First-principles data

HSE06 on r2SCAN geometries gives a Zn atom (bonded to 4 O and 1 H; to 4 O without the defect; 1.74 Å from the defect) at an O vacancy holding one H (charge +1; as H on metal; the missing O was bonded to 1 In, 1 Ga and 2 Zn; nearest metals Zn at 1.7 Å, Zn at 1.8 Å, Ga at 2.1 Å, In at 3.0 Å and Zn at 3.2 Å) in amorphous InGaZnO4 cooled from the melt at 3 K/ps (remark: such values missed their lab check; a learned potential made the glass; includes a lasting rearrangement of the glass) a QCC C_Q for Zn-67 of 20.3 MHz.
HSE06 on r2SCAN geometries predicts that a Zn atom (bonded to 5 O; 3.95 Å from the defect) at an O vacancy (charge 0; the missing O was bonded to 1 Ga and 3 Zn; nearest metals Zn at 1.5 Å, Ga at 1.7 Å, Zn at 1.8 Å, Zn at 2.5 Å and Ga at 3.3 Å) in amorphous gallium zinc oxide with an atomic Ga:Zn ratio of 1:1 (remark: such values missed their lab check; a learned potential made the glass) has a QCC C_Q for Zn-67 of -10.3 MHz.
LAK on r2SCAN geometries gives a Zn atom (bonded to 5 O; 3.76 Å from the defect) at interstitial H (charge +1; as a hydroxyl; nearest metals Ga at 2.5 Å, In at 2.7 Å, Ga at 2.8 Å, In at 3.1 Å and Ga at 3.2 Å) in a-InGaZnO (In:Ga:Zn = 1:4:1) (remark: such values missed their lab check; a learned potential made the glass; the sign means little, as η is near 1) a QCC C_Q for Zn-67 of -26.3 MHz.
HSE06 on r2SCAN geometries gives a Zn atom (bonded to 4 O; 3.94 Å from the defect) at interstitial H (charge -1; as H on metal; nearest metals In at 1.8 Å, In at 1.9 Å, Zn at 2.2 Å, Zn at 2.9 Å and Zn at 3.2 Å) in a-InGaZnO (In:Ga:Zn = 1:1:2) (remark: such values missed their lab check; a learned potential made the glass; usually not the lowest form at this charge; includes a lasting rearrangement of the glass) a QCC C_Q for Zn-67 of 17.9 MHz.